Simulation summary

1. MgZrRuIn (P4mm), +3% [110] uniaxial strain, lateral dimensions fixed: PBEsol mean density of states in a window of roughly ±0.2 eV centred on E_F 0.488 states/eV per atom, ⟨v_F⟩ 4.275 10⁵ m/s, strain energy E_s 8.871 meV atom⁻¹, longitudinal stress in uniaxial tension (+) or compression (−) 4.982 GPa
2. Mo2N (R-3m), keeping the Ti2N lattice: SCAN mean density of states in a window of roughly ±0.2 eV centred on E_F 0.590 states/eV per atom, ⟨v_F⟩ 4.907 10⁵ m/s
3. ordered NiPtGe0.5Si1.5 (Pm), keeping the Ir2Pt2GeSi3 lattice: PBE mean density of states in a window of roughly ±0.2 eV centred on E_F 0.312 states/eV per atom
4. RuCuGa4 (Pmmm), (001)-plane biaxial strain: +1.5%: revPBE mean density of states in a window of roughly ±0.2 eV centred on E_F 0.361 states/eV per atom
5. HgSnN2 (R3m), -1.2% uniaxial strain parallel to [11-20]: PBEsol mean density of states in a window of roughly ±0.2 eV centred on E_F 0.239 states/eV per atom, ⟨v_F⟩ 1.860 10⁵ m/s, strain energy E_s 0.506 meV atom⁻¹, longitudinal stress in uniaxial tension (+) or compression (−) -0.846 GPa
6. NiRu (P4/mmm): PBE mean density of states in a window of roughly ±0.2 eV centred on E_F 1.424 states/eV per atom, ⟨v_F⟩ 3.617 10⁵ m/s
7. Ga3Al2N2As3 (R3m), -2.25% uniaxial strain parallel to [0001]: PBE mean density of states in a window of roughly ±0.2 eV centred on E_F 0.080 states/eV per atom, strain energy E_s 4.819 meV atom⁻¹, longitudinal stress in uniaxial tension (+) or compression (−) -3.711 GPa
8. W (Im-3m), (110)-plane biaxial strain: +0.75%: PW91 mean density of states in a window of roughly ±0.2 eV centred on E_F 0.471 states/eV per atom, ⟨v_F⟩ 7.930 10⁵ m/s, strain energy E_s 2.582 meV atom⁻¹, average in-plane stress (tensile positive) 3.587 GPa
9. fcc Cu, (001)-plane biaxial strain: +1.6%: LDA mean density of states in a window of roughly ±0.2 eV centred on E_F 0.286 states/eV per atom, ⟨v_F⟩ 11.28 10⁵ m/s, strain energy E_s 2.347 meV atom⁻¹, average in-plane stress (tensile positive) 1.749 GPa
10. ordered SnS0.5Se1.5 (P3m1), keeping the W2SSe3 lattice: r2SCAN+rVV10 mean density of states in a window of roughly ±0.2 eV centred on E_F 0.503 states/eV per atom
11. VNbO4 (Cmmm): WC mean density of states in a window of roughly ±0.2 eV centred on E_F 0.574 states/eV per atom, spin polarisation in the vicinity of the Fermi level 82.97 %, maximum site-projected spin moment 1.482 μB
12. TaWSi4 (Cmmm), -0.75% uniaxial strain along [001]: r2SCAN mean density of states in a window of roughly ±0.2 eV centred on E_F 0.222 states/eV per atom, strain energy E_s 1.148 meV atom⁻¹, longitudinal stress in uniaxial tension (+) or compression (−) -3.430 GPa
13. Ru2PtNi (Cmmm), keeping the Fe2PtNi lattice: r2SCAN mean density of states in a window of roughly ±0.2 eV centred on E_F 1.284 states/eV per atom, ⟨v_F⟩ 4.068 10⁵ m/s, spin polarisation in the vicinity of the Fermi level -0.69 %, maximum site-projected spin moment 0.064 μB
14. ThHg2 (P63/mmc), (10-10)-plane biaxial strain: -3.6%: PBEsol mean density of states in a window of roughly ±0.2 eV centred on E_F 0.698 states/eV per atom, strain energy E_s 22.27 meV atom⁻¹, average in-plane stress (tensile positive) -3.902 GPa
15. Ti2ZrMoSi4 (Pm): WC mean density of states in a window of roughly ±0.2 eV centred on E_F 0.573 states/eV per atom
16. Si3C (R3m), -4.5% uniaxial strain parallel to [1-100]: GFN1-xTB (tight binding) mean density of states in a window of roughly ±0.2 eV centred on E_F 0.152 states/eV per atom, ⟨v_F⟩ 4.083 10⁵ m/s, strain energy E_s 17.08 meV atom⁻¹, longitudinal stress in uniaxial tension (+) or compression (−) -7.307 GPa
17. B2 TiPt: PBE mean density of states in a window of roughly ±0.2 eV centred on E_F 1.470 states/eV per atom, ⟨v_F⟩ 3.780 10⁵ m/s
18. CuSe (P42/mmc): optB88-vdW mean density of states in a window of roughly ±0.2 eV centred on E_F 0.359 states/eV per atom, ⟨v_F⟩ 7.159 10⁵ m/s
19. TaMo5 (P2/m), +3% [010] uniaxial strain, lateral dimensions fixed: LDA mean density of states in a window of roughly ±0.2 eV centred on E_F 0.516 states/eV per atom, strain energy E_s 16.64 meV atom⁻¹, longitudinal stress in uniaxial tension (+) or compression (−) 11.86 GPa
20. MnPtAgSn (F-43m), keeping the MnPtAgGe lattice: PBE mean density of states in a window of roughly ±0.2 eV centred on E_F 0.313 states/eV per atom, ⟨v_F⟩ 6.821 10⁵ m/s, spin polarisation in the vicinity of the Fermi level -0.35 %, maximum site-projected spin moment 3.997 μB
21. Ag3CuCo2Sn2 (Amm2), -3% uniaxial strain parallel to [100]: PBEsol mean density of states in a window of roughly ±0.2 eV centred on E_F 0.740 states/eV per atom, spin polarisation in the vicinity of the Fermi level -42.10 %, maximum site-projected spin moment 0.947 μB, strain energy E_s 4.017 meV atom⁻¹, longitudinal stress in uniaxial tension (+) or compression (−) -2.419 GPa
22. Ru2IrNi (P-6m2): PBEsol mean density of states in a window of roughly ±0.2 eV centred on E_F 1.040 states/eV per atom, isotropically averaged Drude plasma energy 6.461 eV, basal-plane Drude plasma energy ħω_p 6.602 eV, ω_p ∥ c 6.167 eV, bulk resistivity × MFP, directional mean 5.708 10⁻¹⁶ Ω m², resistivity–mean free path product in the basal plane 5.417 10⁻¹⁶ Ω m²
23. B4N3As (P3m1): LDA mean density of states in a window of roughly ±0.2 eV centred on E_F 0.149 states/eV per atom
24. MnPdTe2 (P-3m1), -1.5% uniaxial strain along [0001]: PBE mean density of states in a window of roughly ±0.2 eV centred on E_F 0.522 states/eV per atom, spin polarisation in the vicinity of the Fermi level 13.02 %, maximum site-projected spin moment 3.423 μB
25. NbW2CN2 (C2), +0.75% shear deformation between [100] and [010]: PBEsol mean density of states in a window of roughly ±0.2 eV centred on E_F 0.299 states/eV per atom, strain energy E_s 0.417 meV atom⁻¹, τ_shear 1.733 GPa
26. Hf2Ta3C5 (C2/m), -3% [010] uniaxial strain, lateral dimensions fixed: LDA mean density of states in a window of roughly ±0.2 eV centred on E_F 0.273 states/eV per atom
27. BaCuGaP2 (I-4m2), +1.12% shear deformation between [100] and [001]: PBE+D4 (remark: doubtful) mean density of states in a window of roughly ±0.2 eV centred on E_F 0.097 states/eV per atom
28. beta-NiMn, -3% uniaxial strain parallel to [111]: PW91 mean density of states in a window of roughly ±0.2 eV centred on E_F 0.774 states/eV per atom, ⟨v_F⟩ 3.393 10⁵ m/s, spin polarisation in the vicinity of the Fermi level -64.36 %, maximum site-projected spin moment 3.342 μB
29. MoRuSi (P-62m): r2SCAN+rVV10 (remark: doubtful: the average over energy may be far from the value at the Fermi level itself, and can even change the other way) mean density of states in a window of roughly ±0.2 eV centred on E_F 0.980 states/eV per atom
30. Li2IrOsO6 (R-3): PBEsol mean density of states in a window of roughly ±0.2 eV centred on E_F 0.433 states/eV per atom
31. TiTa2NbC4 (P2/m), -1.6% uniaxial strain parallel to [010]: PBE mean density of states in a window of roughly ±0.2 eV centred on E_F 0.317 states/eV per atom, strain energy E_s 4.711 meV atom⁻¹, longitudinal stress in uniaxial tension (+) or compression (−) -8.420 GPa
32. MoSn2S6 (C2/m): r2SCAN+rVV10 mean density of states in a window of roughly ±0.2 eV centred on E_F 0.235 states/eV per atom, spin polarisation in the vicinity of the Fermi level 36.55 %, maximum site-projected spin moment 1.440 μB